When HfH (R3m) is calculated with r²SCAN, the volume is 12.2 Å³/atom.